compound  symmetry  case  functional  remark  density of states within about 0.2 eV of the Fermi level [states/eV per atom]
monoclinic ordered Zr₀.₅Ti₀.₅GeSi  C2  (100)-oriented surface, t_film = 6.5 Å  PBEsol  -  0.570
bcc K  -  (001)-oriented surface, t_film = 7.8 Å  LDA  doubtful: the k-mesh, or the interpolation on it, may be too coarse  0.948
Sn3CGe2  P3m1  -  PBE  doubtful  0.126
rhombohedral Zr-Ta compound Zr₂Ta₃  R3̄m  (0001)-oriented surface, t_film = 14.6 Å  LDA  -  1.532